Q: What does r2SCAN meta-GGA give for Na$_2$Cu$_5$S$_5$ (R3m)?
A: The mass per unit volume is 4.18 g/cm3, the E$_{hull}$ (compound itself excluded from the hull) is 32 meV atom⁻¹, the cohesive energy E$_c$ is 3.58 eV/atom and the density of states at the Fermi level is 0.56 per eV per atom.